Computed values

Within r²SCAN, NiZr$_{2}$S$_{4}$ (P-3m1, no. 164) is found to have a formation energy of -1.56 eV/atom.
YRh$_{3}$B$_{2}$ (P6/mmm, no. 191) was studied in r²SCAN, where its magnetic moment equals 0.00 μB/atom.
Within r²SCAN, L12 ZrIr3 (Pm-3m) is found to have a density of 17.92 g/cm³, an energy above competing phases of -129 meV/atom, a cohesive energy of 7.57 eV/atom and a states at Fermi level of 0.63 per eV per atom.
Within r²SCAN, α-NaFeO2-type SrHfN$_{2}$ is found to have an electronic permittivity by r2SCAN of 8.57.
LiMg$_{6}$Zn$_{2}$ScO$_{10}$ (C2/m, no. 12) was studied in HSE, where its calculated band gap equals 5.53 eV.
7 µm of 4H-GaN, doped to 1e16 cm⁻³ was studied in GGA-PBEsol, where its energy above the binaries equals 3.4 meV per atom.
La4Ni2CdSn (I4/mcm) was studied in r²SCAN, where its volume equals 27.8 Å³/atom.
Mg$_{2}$Hf$_{2}$Pd (I4/mmm, no. 139) was studied in GGA-PBEsol, where its density equals 8.54 g/cm³ and its states at Fermi level equals 0.94 per eV per atom.